Computed values

- FeCo$_{4}$Ni$_{7}$ [No. 123]: r2SCAN magnetic moment per atom 1.3 μ_B/atom
- Ag$_{2}$ZnIn$_{2}$S$_{5}$ [No. 8]: an optimally tuned hybrid (PBE-based) tuned short-range Hartree–Fock exchange fraction 28.5 %, quadratic spread of the Wannier function used to tune the functional 2.08 Å²
- TiNiSi-type LaPtSn [No. 62], (010) surface: r2SCAN+rVV10 surface formation energy 1.2 J m-2
- RbSbS$_{2}$ [No. 2], neutral missing Sb atom (VSb): r2SCAN+rVV10 change in net spin moment caused by a single vacancy 1 μB
- Ca$_{2}$Pt$_{2}$Ga [No. 15], (110) surface: LDA work function 2.8 eV
- Cu$_{3}$ZnNi$_{4}$V$_{16}$O$_{48}$ [No. 5]: HSE06 calculated E$_{g}$ 3.4 eV
- Y$_{2}$RuO$_{6}$ [No. 14], (10$\bar{2}$) surface: r2SCAN+rVV10 valence band maximum below the vacuum level 6.3 eV
- CdZnGe$_{2}$As$_{4}$ [No. 82]: r2SCAN atomic volume 24 Å^3/atom
- Ta7Mo5 [P4/mmm], (001) surface: r2SCAN surface formation energy 3.0 J m-2
- CrTe5 [P2/m]: r2SCAN+rVV10 exfoliation energy normalised by in-plane area 22.8 meV Å⁻²
- Ag$_{2}$CdGeTeS$_{3}$ [No. 8], (010) surface: r2SCAN+rVV10 surface formation energy 0.5 J m-2
- LiY$_{2}$Si$_{2}$ [No. 127], (221) surface: r2SCAN surface formation energy 1.3 J m-2